[r²SCAN with core polarisation] NV⁻ in diamond (ε = (−2, 0, 0)%, [¹³C] = 3.5%): isotropic ¹³C HFCC at C1 = 155 MHz
[PBE (216 sites) and PyCCE] VV⁰ in 3C-SiC with side C at (+1.5, +1.5, 0)% strain, 2.2% ¹³C and 0.8% ²⁹Si: isotropic ¹³C HFCC at C1 = 49.2 MHz, average number of nuclear-spin memories per center = 0.465, spin dephasing time T_2* = 1.53 µs
[PBE (216 sites) and PyCCE] NV⁻ in 3C-SiC at (−1.8, −1.8, −1.8)% strain, 3.55% ¹³C and 1.2% ²⁹Si: isotropic ¹³C HFCC at C1 = 66.4 MHz, average number of nuclear-spin memories per center = 0.569, spin dephasing time T_2* = 0.878 µs